Relaxed structures from a DFT study of Cd on Al's site at the Sb core of the 30° Shockley partial in AlSb (F-43m)

They can include metastable forms and reference structures, such as a clean host or a free molecule. Learned potentials proposed many of the starting structures, and made any amorphous part.

The defect in the dipole's cell (Al287CdSb288, charge -1), relaxed in r2SCAN:
576
Lattice="23.3494 -21.4254 1.0394 22.1577 21.4254 -0.9375 0 0 17.4789" pbc="T T T"
Sb 13.628 10.27 -0.399
Al 16.161 11.142 -0.261
Al 31.301 11.156 -0.33
Sb 18.721 6.672 -0.209
Sb 26.315 6.671 -0.178
Al 21.25 7.555 -0.174
Al 28.829 7.559 -0.238
Sb 21.23 10.232 -0.189
Sb 28.798 10.233 -0.241
Al 23.755 11.12 -0.184
Sb 16.188 13.821 -0.232
Al 18.724 14.699 -0.155
Al 26.287 14.692 -0.179
Sb 23.88 3.105 -0.09
Al 18.78 3.994 -0.133
Al 26.391 3.998 -0.118
Sb 23.765 13.798 -0.146
Sb 18.786 17.373 -0.062
Sb 26.339 17.369 -0.096
Al 24.026 0.434 0.039
Al 21.32 18.277 -0.035
Al 16.402 0.453 0.078
Sb 13.876 -0.467 0.195
Al 14.101 -3.13 0.305
Al 29.269 -3.119 0.254
Sb 31.913 -7.553 0.422
Sb 34.468 -3.907 0.416
Al 11.627 -6.688 0.509
Al 34.447 -6.611 0.523
Sb 11.592 -3.994 0.524
Sb 9.129 -7.607 0.643
Al 6.709 -3.167 0.775
Al 37.03 -3.065 0.91
Sb 6.969 -0.491 0.882
Al 4.443 0.448 1.015
Sb 44.853 -0.469 1.174
Al 42.37 0.449 1.237
Sb 4.611 3.121 1.321
Al 7.173 3.98 1.345
Sb 37.203 -0.405 1.368
Sb 7.259 6.672 1.474
Al 37.581 4.077 1.622
Sb 37.622 6.739 1.667
Al 9.804 7.576 1.677
Sb 35.074 3.256 1.809
Al 32.586 7.616 1.801
Sb 32.569 10.276 1.826
Al 12.344 11.176 1.758
Sb 12.472 2.997 1.937
Sb 14.894 6.655 1.865
Sb 30.094 6.676 1.938
Sb 17.427 10.235 1.935
Al 14.962 3.963 1.999
Al 30.159 3.999 2.004
Sb 22.528 6.667 2.016
Al 17.427 7.551 1.96
Al 25.047 7.551 2.006
Sb 25.012 10.224 1.996
Al 19.959 11.122 1.993
Al 27.53 11.107 1.953
Sb 19.98 13.801 2.031
Sb 27.518 13.775 1.994
Al 22.508 14.694 2.047
Sb 32.744 -0.454 2.117
Sb 20.083 3.112 2.067
Sb 27.654 3.105 2.071
Al 22.601 3.995 2.08
Sb 22.565 17.372 2.136
Al 25.089 18.283 2.106
Sb 17.755 -0.46 2.229
Sb 25.3 -0.462 2.231
Al 20.252 0.443 2.214
Al 27.811 0.433 2.187
Sb 20.392 -18.299 2.396
Al 22.912 -17.393 2.359
Sb 22.991 -14.717 2.44
Al 25.52 -13.824 2.449
Sb 22.931 -4.02 2.383
Al 17.878 -3.129 2.392
Al 25.452 -3.133 2.384
Al 17.976 -13.81 2.508
Sb 17.98 -11.14 2.54
Sb 25.549 -11.147 2.481
Al 20.497 -10.253 2.487
Al 28.085 -10.264 2.531
Sb 20.473 -7.58 2.473
Sb 28.075 -7.585 2.501
Al 15.428 -6.714 2.535
Al 22.994 -6.693 2.453
Sb 15.379 -4.043 2.471
Sb 30.565 -4.009 2.481
Al 33.093 -3.078 2.532
Al 12.715 0.418 2.483
Al 12.937 -10.295 2.636
Sb 12.925 -7.635 2.633
Al 30.607 -6.686 2.582
Al 35.059 0.717 2.616
Sb 33.159 -11.154 2.701
Sb 35.717 -7.55 2.742
Al 10.379 -3.278 2.832
Al 7.871 -6.772 2.859
Sb 7.871 -4.115 2.949
Al 38.266 -6.699 2.982
Sb 38.325 -4.02 3.073
Al 40.888 -3.146 3.174
Sb 3.109 -0.457 3.167
Al 8.022 0.487 3.182
Al 0.607 0.453 3.26
Sb 10.39 -0.665 3.449
Sb 41.148 -0.478 3.411
Al 38.652 0.392 3.514
Sb 8.479 3.117 3.558
Sb 38.803 3.092 3.753
Sb 11.066 6.617 3.906
Al 36.361 7.637 3.861
Al 11.09 3.908 3.969
Al 33.87 4.182 4.003
Sb 33.829 6.822 3.995
Al 13.603 7.546 4.022
Sb 13.611 10.245 3.968
Al 31.304 11.114 4.039
Al 28.829 7.555 4.129
Sb 28.792 10.224 4.127
Al 16.15 11.131 4.107
Sb 16.177 13.818 4.14
Sb 16.31 3.108 4.2
Sb 31.429 3.108 4.175
Al 18.821 4.007 4.246
Al 26.383 3.99 4.25
Sb 18.731 6.679 4.158
Sb 26.315 6.664 4.19
Al 21.258 7.559 4.195
Sb 21.232 10.233 4.179
Al 23.755 11.119 4.185
Sb 23.758 13.794 4.223
Al 18.717 14.697 4.219
Al 26.277 14.685 4.191
Al 31.525 0.411 4.327
Sb 23.872 3.102 4.277
Sb 18.782 17.375 4.32
Sb 26.305 17.359 4.273
Al 21.322 18.281 4.339
Sb 21.501 -0.455 4.426
Sb 29.027 -0.461 4.411
Al 16.583 0.45 4.433
Al 24.016 0.43 4.401
Sb 24.158 -18.295 4.535
Al 26.694 -17.395 4.543
Sb 14.141 -0.521 4.547
Al 19.144 -17.406 4.6
Sb 26.787 -14.717 4.63
Al 21.735 -13.829 4.634
Sb 24.265 -7.586 4.643
Sb 19.137 -4.016 4.589
Sb 26.735 -4.026 4.59
Al 21.651 -3.126 4.553
Al 29.259 -3.123 4.632
Sb 19.217 -14.727 4.674
Al 29.337 -13.846 4.689
Sb 21.756 -11.152 4.666
Sb 29.363 -11.155 4.726
Al 16.714 -10.25 4.73
Al 24.281 -10.262 4.664
Sb 16.686 -7.58 4.723
Al 19.201 -6.689 4.655
Al 26.793 -6.7 4.671
Al 14.154 -3.192 4.685
Sb 14.196 -11.123 4.829
Sb 31.913 -7.548 4.797
Sb 34.482 -3.908 4.782
Al 31.897 -10.242 4.856
Al 11.688 -6.876 4.872
Al 34.451 -6.614 4.892
Sb 11.716 -4.247 4.884
Sb 9.142 -7.653 5.013
Al 6.649 -3.149 5.142
Al 35.11 0.717 5.231
Al 37.063 -3.102 5.261
Sb 6.709 -0.458 5.294
Al 4.261 0.484 5.407
Sb 44.865 -0.462 5.553
Al 42.353 0.441 5.637
Sb 37.42 -0.476 5.721
Sb 4.616 3.14 5.683
Al 7.193 4.002 5.742
Al 37.602 4.079 5.949
Sb 7.244 6.684 5.857
Sb 37.629 6.74 6.013
Sb 35.113 3.233 6.131
Al 9.8 7.537 6.061
Al 12.343 11.165 6.129
Sb 12.447 3.067 6.222
Sb 14.91 6.675 6.237
Al 32.582 7.625 6.211
Sb 32.568 10.282 6.221
Al 14.975 3.996 6.332
Al 30.151 4.005 6.341
Sb 30.09 6.68 6.309
Al 17.446 7.56 6.328
Sb 17.43 10.239 6.303
Al 27.533 11.109 6.323
Sb 10.442 -0.675 6.373
Sb 27.649 3.106 6.438
Sb 22.53 6.668 6.387
Al 25.05 7.553 6.375
Sb 25.015 10.226 6.366
Al 19.963 11.121 6.362
Sb 19.982 13.798 6.399
Sb 27.524 13.781 6.358
Al 22.509 14.692 6.418
Sb 32.958 -0.393 6.473
Sb 20.095 3.109 6.45
Al 22.612 3.995 6.458
Sb 22.567 17.368 6.508
Al 25.09 18.278 6.485
Sb 25.277 -0.467 6.602
Al 12.829 0.442 6.643
Al 20.253 0.441 6.618
Al 27.774 0.434 6.577
Al 22.907 -17.397 6.733
Sb 22.928 -4.022 6.747
Sb 17.748 -0.457 6.673
Sb 20.385 -18.303 6.772
Sb 22.992 -14.719 6.811
Al 25.523 -13.828 6.819
Sb 20.472 -7.581 6.836
Al 22.992 -6.694 6.819
Sb 30.589 -3.985 6.848
Al 17.886 -3.129 6.78
Al 25.447 -3.135 6.753
Al 17.98 -13.808 6.869
Sb 17.981 -11.14 6.9
Sb 25.551 -11.148 6.852
Al 20.497 -10.253 6.852
Al 28.086 -10.261 6.898
Sb 28.084 -7.578 6.87
Al 15.428 -6.718 6.927
Sb 15.389 -4.048 6.883
Al 33.122 -3.042 6.891
Al 30.616 -6.668 6.954
Al 10.404 -3.287 6.995
Sb 33.166 -11.186 7.059
Al 12.938 -10.29 7.051
Sb 12.925 -7.629 7.086
Sb 35.712 -7.559 7.114
Al 7.877 -6.76 7.207
Sb 7.888 -4.096 7.276
Al 38.259 -6.702 7.361
Al 8.163 0.455 7.372
Sb 38.306 -4.02 7.467
Al 40.865 -3.137 7.55
Sb 3.096 -0.466 7.598
Al 0.609 0.455 7.657
Sb 41.057 -0.459 7.809
Sb 8.503 3.081 7.926
Al 38.552 0.475 7.959
Sb 38.778 3.152 8.134
Al 36.371 7.583 8.227
Al 11.086 3.903 8.326
Al 33.866 4.048 8.348
Sb 11.073 6.61 8.287
Sb 13.611 10.24 8.341
Sb 33.854 6.717 8.355
Al 13.609 7.542 8.401
Al 31.303 11.155 8.409
Sb 31.389 3.129 8.535
Sb 18.725 6.672 8.531
Al 28.831 7.559 8.502
Sb 28.799 10.233 8.498
Al 16.151 11.122 8.478
Sb 16.179 13.805 8.507
Al 31.602 0.467 8.616
Sb 16.265 3.108 8.558
Sb 23.89 3.104 8.649
Al 18.797 3.996 8.61
Al 26.398 3.999 8.622
Sb 26.317 6.671 8.561
Al 21.255 7.556 8.566
Sb 21.231 10.233 8.55
Al 23.756 11.122 8.555
Sb 23.767 13.8 8.593
Al 18.717 14.69 8.584
Al 26.289 14.694 8.56
Sb 26.342 17.374 8.643
Sb 29.091 -0.45 8.748
Sb 18.781 17.366 8.676
Al 21.315 18.273 8.703
Sb 21.536 -0.463 8.798
Al 16.415 0.444 8.822
Al 24.032 0.433 8.779
Sb 24.17 -18.293 8.902
Al 26.71 -17.391 8.916
Al 21.664 -3.133 8.926
Al 19.138 -17.395 8.972
Sb 19.212 -14.717 9.044
Sb 26.786 -14.714 9.006
Al 21.732 -13.823 9.003
Sb 21.753 -11.146 9.035
Al 24.278 -10.256 9.031
Sb 24.264 -7.58 9.012
Al 19.211 -6.702 9.025
Al 26.794 -6.695 9.038
Sb 19.156 -4.03 8.96
Sb 26.74 -4.019 8.956
Al 29.266 -3.115 8.994
Sb 13.886 -0.476 8.951
Al 29.33 -13.833 9.074
Sb 29.361 -11.148 9.096
Al 16.721 -10.275 9.1
Sb 16.703 -7.607 9.091
Al 14.105 -3.144 9.05
Sb 14.213 -11.183 9.197
Al 31.903 -10.259 9.218
Sb 31.913 -7.561 9.161
Sb 34.467 -3.91 9.156
Al 11.63 -6.694 9.252
Al 34.446 -6.616 9.263
Sb 11.595 -3.999 9.269
Sb 9.13 -7.609 9.383
Al 6.712 -3.159 9.51
Al 37.029 -3.068 9.65
Sb 6.972 -0.475 9.614
Al 4.44 0.452 9.75
Sb 44.848 -0.472 9.909
Al 42.366 0.448 9.974
Sb 4.638 3.125 10.047
Sb 37.202 -0.407 10.108
Al 7.203 3.995 10.116
Sb 7.252 6.681 10.221
Al 37.579 4.076 10.362
Sb 37.621 6.738 10.407
Al 9.803 7.539 10.444
Sb 35.072 3.255 10.55
Al 32.586 7.615 10.541
Al 12.345 11.168 10.502
Sb 12.402 3.044 10.585
Sb 14.898 6.658 10.618
Sb 32.568 10.275 10.566
Al 14.95 3.971 10.711
Al 30.16 4 10.745
Sb 30.094 6.676 10.678
Al 17.437 7.551 10.703
Al 25.049 7.552 10.746
Sb 17.425 10.233 10.676
Sb 25.014 10.225 10.735
Al 19.959 11.12 10.732
Al 27.531 11.108 10.692
Sb 27.519 13.777 10.733
Sb 20.098 3.109 10.803
Sb 27.656 3.106 10.813
Al 22.612 3.995 10.818
Sb 22.53 6.668 10.756
Sb 19.978 13.8 10.77
Al 22.506 14.694 10.786
Al 25.087 18.283 10.843
Sb 32.744 -0.454 10.856
Al 27.812 0.434 10.928
Sb 22.562 17.371 10.873
Sb 17.763 -0.464 10.973
Sb 25.303 -0.463 10.972
Al 20.259 0.44 10.953
Sb 20.387 -18.299 11.131
Al 22.906 -17.391 11.091
Sb 22.933 -4.02 11.125
Al 17.884 -3.134 11.131
Al 25.454 -3.133 11.125
Sb 22.989 -14.715 11.178
Al 17.975 -13.811 11.248
Al 25.518 -13.819 11.189
Sb 25.546 -11.143 11.219
Al 20.497 -10.253 11.228
Sb 20.474 -7.58 11.215
Sb 28.073 -7.583 11.238
Al 22.994 -6.694 11.194
Sb 15.388 -4.058 11.208
Sb 30.564 -4.008 11.217
Al 12.675 0.429 11.195
Sb 17.98 -11.141 11.281
Al 28.081 -10.262 11.27
Al 15.432 -6.726 11.273
Al 30.605 -6.684 11.317
Al 33.092 -3.077 11.27
Sb 33.167 -11.184 11.428
Al 12.937 -10.298 11.377
Sb 12.926 -7.638 11.377
Al 35.059 0.715 11.356
Sb 35.716 -7.558 11.48
Al 7.872 -6.769 11.596
Al 10.38 -3.275 11.573
Al 38.265 -6.705 11.721
Sb 7.871 -4.112 11.684
Sb 38.324 -4.025 11.812
Al 40.887 -3.149 11.913
Sb 3.103 -0.457 11.9
Al 8.006 0.489 11.925
Al 0.602 0.453 11.993
Sb 41.148 -0.48 12.15
Sb 10.373 -0.66 12.193
Al 38.652 0.392 12.253
Sb 8.466 3.115 12.326
Sb 38.803 3.092 12.492
Al 36.361 7.636 12.602
Al 11.082 3.906 12.708
Al 33.871 4.181 12.744
Sb 11.063 6.616 12.67
Sb 33.829 6.822 12.735
Sb 13.61 10.245 12.712
Al 13.601 7.546 12.778
Al 31.304 11.117 12.777
Sb 16.303 3.109 12.914
Sb 31.43 3.107 12.916
Sb 18.731 6.677 12.901
Sb 26.315 6.664 12.93
Al 21.257 7.558 12.935
Al 28.829 7.556 12.869
Sb 21.231 10.232 12.918
Sb 28.792 10.225 12.867
Al 16.15 11.131 12.851
Al 23.754 11.117 12.924
Sb 16.177 13.817 12.88
Al 26.273 14.681 12.93
Sb 23.873 3.102 13.019
Al 18.817 4.004 12.966
Al 26.384 3.99 12.991
Sb 23.755 13.791 12.962
Al 18.718 14.697 12.959
Sb 26.297 17.353 13.011
Al 24.017 0.43 13.141
Al 31.526 0.41 13.067
Sb 18.782 17.375 13.059
Al 21.322 18.281 13.078
Sb 21.502 -0.455 13.168
Sb 29.027 -0.461 13.151
Al 16.571 0.451 13.163
Sb 24.154 -18.294 13.26
Al 19.144 -17.406 13.338
Al 26.688 -17.39 13.264
Sb 19.138 -4.016 13.331
Sb 26.735 -4.026 13.33
Al 21.651 -3.126 13.294
Sb 14.128 -0.522 13.25
Sb 19.217 -14.727 13.414
Sb 26.785 -14.713 13.365
Al 21.735 -13.829 13.374
Al 29.334 -13.839 13.445
Sb 21.756 -11.152 13.406
Al 24.28 -10.262 13.405
Sb 24.265 -7.586 13.384
Al 19.201 -6.689 13.396
Al 26.793 -6.7 13.411
Al 14.153 -3.192 13.406
Al 29.26 -3.123 13.371
Sb 29.362 -11.15 13.462
Al 16.715 -10.252 13.472
Sb 16.687 -7.582 13.465
Sb 31.914 -7.549 13.524
Sb 34.482 -3.907 13.519
Sb 14.196 -11.124 13.569
Al 31.899 -10.243 13.581
Al 11.686 -6.871 13.613
Al 34.451 -6.613 13.629
Sb 11.714 -4.242 13.625
Sb 9.14 -7.65 13.752
Al 6.64 -3.16 13.877
Al 37.064 -3.101 14
Sb 6.687 -0.478 14.02
Al 35.111 0.717 13.972
Al 4.249 0.484 14.141
Sb 44.867 -0.461 14.292
Al 42.355 0.441 14.375
Sb 4.578 3.142 14.403
Sb 37.421 -0.475 14.46
Al 7.143 4.001 14.497
Sb 7.248 6.688 14.598
Al 37.604 4.079 14.689
Sb 37.63 6.74 14.753
Al 9.801 7.573 14.824
Sb 12.479 3.044 14.879
Sb 35.115 3.233 14.872
Al 12.343 11.176 14.872
Al 14.96 3.988 15.043
Sb 14.905 6.674 14.986
Sb 30.09 6.681 15.048
Al 32.582 7.626 14.95
Sb 17.431 10.24 15.044
Sb 32.567 10.284 14.96
Sb 10.424 -0.652 15.119
Al 30.15 4.005 15.082
Sb 22.528 6.667 15.127
Al 17.436 7.559 15.069
Al 25.048 7.552 15.115
Sb 25.014 10.225 15.105
Al 19.963 11.121 15.101
Al 27.532 11.11 15.063
Sb 19.983 13.798 15.138
Sb 27.523 13.781 15.097
Sb 32.959 -0.393 15.213
Sb 20.082 3.111 15.183
Sb 27.647 3.105 15.18
Al 22.601 3.994 15.195
Al 22.509 14.692 15.158
Sb 22.566 17.368 15.247
Al 25.089 18.277 15.225
Sb 25.276 -0.467 15.344
Al 27.774 0.433 15.318
Al 12.827 0.455 15.346
Sb 17.737 -0.452 15.407
Al 20.243 0.443 15.354
Sb 20.387 -18.303 15.508
Al 22.911 -17.397 15.467
Sb 22.992 -14.72 15.55
Sb 22.927 -4.022 15.489
Al 17.88 -3.123 15.517
Al 25.447 -3.136 15.494
Al 17.98 -13.808 15.61
Al 25.524 -13.83 15.56
Sb 17.982 -11.139 15.642
Sb 25.553 -11.149 15.591
Al 20.498 -10.253 15.593
Al 28.088 -10.26 15.639
Sb 20.472 -7.581 15.577
Sb 28.085 -7.577 15.609
Al 22.992 -6.694 15.56
Sb 15.382 -4.04 15.615
Sb 30.59 -3.988 15.585
Al 33.123 -3.043 15.63
Al 15.425 -6.711 15.664
Al 30.619 -6.671 15.688
Al 10.4 -3.267 15.73
Sb 33.16 -11.158 15.785
Al 12.937 -10.289 15.79
Sb 12.924 -7.628 15.824
Sb 35.714 -7.55 15.851
Al 7.876 -6.756 15.946
Sb 7.887 -4.094 16.014
Al 38.261 -6.697 16.101
Al 8.108 0.458 16.101
Sb 38.308 -4.015 16.206
Al 40.868 -3.134 16.29
Sb 3.096 -0.467 16.34
Al 0.611 0.455 16.398
Sb 41.06 -0.456 16.549
Sb 8.398 3.051 16.635
Al 38.555 0.476 16.699
Sb 38.783 3.152 16.874
Sb 11.074 6.701 17.021
Al 36.371 7.585 16.966
Cd 11.065 3.892 17.107
Al 33.866 4.049 17.087
Sb 33.854 6.719 17.094
Al 13.59 7.577 17.136
Sb 16.248 3.115 17.292
Sb 31.39 3.129 17.274
Al 31.602 0.466 17.356
Sb 21.528 -0.46 17.535
Sb 29.092 -0.453 17.487
Sb 24.163 -18.293 17.642
Al 19.145 -17.396 17.712
Al 26.701 -17.394 17.656
Sb 26.787 -14.716 17.745
Al 21.734 -13.825 17.743
Sb 19.149 -4.026 17.698
Sb 26.74 -4.02 17.696
Al 21.659 -3.13 17.665
Sb 19.214 -14.718 17.784
Al 29.332 -13.834 17.813
Sb 21.755 -11.147 17.775
Sb 29.363 -11.147 17.836
Al 16.719 -10.269 17.84
Al 24.282 -10.259 17.772
Sb 16.698 -7.599 17.831
Sb 24.266 -7.582 17.752
Al 19.209 -6.698 17.764
Al 26.796 -6.696 17.778
Sb 14.213 -11.181 17.936
Al 31.903 -10.249 17.956
